First-principles data

[r2SCAN+rVV10] Ag1 Cu2 Y2 [No. 65]: computed E_gap = 0.00 eV
[r2SCAN] Ga2 Mo1 [No. 70], (111)-oriented surface: work function Φ = 4.69 eV
[the study of doping limits (r2SCAN, against HSE06's band edges)] CuCdAlTe3 [Cm]: n-type doping limit below the conduction band minimum = 0.688 eV, p-type Fermi-level pinning energy above the valence-band maximum = -0.06 eV
[r2SCAN] Al12 La2 Pt7 [No. 174]: bulk modulus B = 135 GPa
[r2SCAN] spinel ZnV2O4: ρ = 5.26 g/cm³, decomposition energy (negative if stable) = -38 meV per atom, crystal binding energy relative to isolated atoms = 5.57 eV/atom [lab value: density = 5.16 g/cm³ (spinel, X-ray density)]
[PBEsol] HfTiC [C2/m]: net magnetic moment μ = 0.00 Bohr magnetons per atom
[r2SCAN] Ca3PdP2 [Pnma], (102) surface: E_surf = 0.92 J/m²
[the study of doping limits (r2SCAN, against HSE06's band edges)] hexagonal Y2O2S [P-3m1]: n-type doping limit below the conduction band minimum = -0.64 eV, p-type Fermi-level pinning energy above the valence-band maximum = 0.28 eV